Computed values

rhombohedral Ge2InSbSe5 (R3m, #160) was studied in rVV10, where its incompressibility equals 36 GPa.
Within DFT (PBEsol), hexagonal CuHg (P-6m2, #187) is found to have an incompressibility of 104 GPa.